First-principles data

r2SCAN predicts that Cs4KAu5 in P4/mmm has an average volume of cesium atoms by Bader partitioning of 36.0 Å^3, an average volume of potassium atoms by Bader partitioning of 20.1 Å^3 and an average volume of gold atoms by Bader partitioning of 41.4 Å^3.

r²SCAN+rVV10 gives Al₄MnSe₈Zn in P-4, No. 81 an average volume of zinc atoms by Bader partitioning of 14.7 Å^3, an average volume of manganese atoms by Bader partitioning of 15.0 Å^3, an average volume of aluminum atoms by Bader partitioning of 6.3 Å^3 and an average volume of selenium atoms by Bader partitioning of 35.5 Å^3.